Calculated properties

We ran RPBE on diffusion of the pair of substitutional Sn and a vacancy on Al sites along the Σ5 (310)[001] symmetric tilt grain boundary in CsCl-type IrAl (remark: not checked against measurements) and found that its migration barrier (along [001]) is 1.93 eV, its migration barrier (along [1-30]) is 4.50 eV, its migration barrier in the easiest direction minus the bulk's is -0.29 eV and its migration barrier in the easiest direction minus the bulk's, plus the segregation energy is -1.88 eV.
We ran PBEsol on Cl_i migration in zinc-blende gallium phosphide (F-43m) (path: the lowest for long-range travel, charge -1) (remark: not checked against measurements) and found that its migration barrier is 0.61 eV.
When Sb migration by the vacancy mechanism in ZrSi2 (Cmcm) (on Si's site, paired with a vacancy of Si, axes c < a < b) is calculated with RPBE on r²SCAN geometries (remark: not checked against measurements; activation energies built on it missed their lab check), the migration barrier (within the (010) plane) is 0.89 eV, the upper bound on the migration barrier (in all three dimensions) is 2.30 eV and the top of the highest hop in which the guest moves (above the lowest guest-vacancy pair) is 0.59 eV.
We ran r²SCAN on gallium diffusing by the vacancy mechanism in RuSi (ruthenium monosilicide) (Pm-3m) (substitutional on the Si site, paired with V_Si) (remark: not checked against measurements; activation energies built on it missed their lab check) and found that its migration barrier (in all three dimensions) is 1.86 eV and its top of the highest hop in which the guest moves (above the lowest guest-vacancy pair) is 1.86 eV.
When diffusion of the pair of substitutional Ag and a vacancy on Si sites in bulk C11b WSi2 is calculated with RPBE (remark: not checked against measurements), the migration barrier is 0.72 eV.
We ran RPBE on diffusion of the interstitial B along the Σ3 (112)[1-10] symmetric tilt grain boundary in L12 Al3Sc (remark: not checked against measurements; a path might leave an antisite behind) and found that its migration barrier (along [11-1]) is 1.77 eV, its migration barrier in the easiest direction minus the bulk's is -0.34 eV and its migration barrier in the easiest direction minus the bulk's, plus the segregation energy is -1.34 eV.
We ran optB86b-vdW on r²SCAN geometries on Pd_i migration in Mo3Si (trimolybdenum silicide) (Pm-3n) (remark: not checked against measurements) and found that its migration barrier (in all three dimensions) is 1.33 eV and its solution energy at the highest saddle (against bulk Pd) is 7.01 eV.
When Ni_i migration in ZB indium phosphide (path: the lowest for long-range travel, charge 0) is calculated with r²SCAN, the migration barrier is 0.75 eV.
We ran r²SCAN on nickel diffusing by the vacancy mechanism in ScAl (Pm-3m) (substitutional on the Sc site, paired with V_Sc) (remark: not checked against measurements; the whole cell distorts, so it may depend on the cell's size; an upper bound; activation energies built on it missed their lab check) and found that its migration barrier (in all three dimensions) is 1.83 eV and its top of the highest hop in which the guest moves (above the lowest guest-vacancy pair) is 1.58 eV.
We ran PBEsol on r²SCAN geometries on titanium diffusing by the vacancy mechanism in Ta2AlC (P63/mmc) (starting from Ti_Al + V_Al, lowest-energy pair with Ti moved to the Ta site) (remark: not checked against measurements; activation energies built on it missed their lab check) and found that its migration barrier (within the (001) plane) is 1.29 eV and its top of the highest hop in which the guest moves (above the lowest guest-vacancy pair) is 1.29 eV.
When osmium diffusing by the vacancy mechanism in PtAl2 (platinum dialuminide) (Fm-3m) (substitutional on the Al site, paired with V_Al) is calculated with PBEsol on r²SCAN geometries (remark: not checked against measurements; activation energies built on it missed their lab check), the migration barrier (in all three dimensions) is 2.34 eV and the top of the highest hop in which the guest moves (above the lowest guest-vacancy pair) is 2.54 eV.
We ran PBEsol on r²SCAN geometries on Cr_i migration in Ta2C (tantalum hemicarbide) (P-3m1) (remark: not checked against measurements) and found that its migration barrier (within the (001) plane) is 2.97 eV, its upper bound on the migration barrier (in all three dimensions) is 4.15 eV and its solution energy at the highest saddle (against bulk Cr) is 7.83 eV.
When diffusion of the pair of substitutional Mg and a vacancy on Si sites in bulk tetragonal MoSi2 is calculated with PBEsol (remark: the same calculation in r2SCAN missed its lab check), the migration barrier is 0.83 eV.
We ran PBEsol on diffusion of the F interstitial or interstitialcy along the Σ5 (310)[001] symmetric tilt grain boundary in rock-salt TiN (remark: not checked against measurements) and found that its migration barrier (along [001]) is 2.25 eV.
We ran PBEsol on r²SCAN geometries on Mo migration by the vacancy mechanism in Hf (P63/mmc) (on Hf's site, paired with a vacancy of Hf) (remark: not checked against measurements) and found that its migration barrier (within the (001) plane) is 0.63 eV, its upper bound on the migration barrier (in all three dimensions) is 0.70 eV, its top of the highest hop in which the guest moves (above the lowest guest-vacancy pair) is 0.63 eV and its solute-vacancy binding energy (positive if they attract) is 0.12 eV.
When sodium diffusing by the vacancy mechanism in Zr (zirconium) (P63/mmc) (substitutional on the Zr site, paired with V_Zr) is calculated with r²SCAN (remark: not checked against measurements), the migration barrier (within the (001) plane) is 0.77 eV, the upper bound on the migration barrier (in all three dimensions) is 0.86 eV, the top of the highest hop in which the guest moves (above the lowest guest-vacancy pair) is 0.35 eV and the solute-vacancy binding energy (positive if they attract) is 0.21 eV.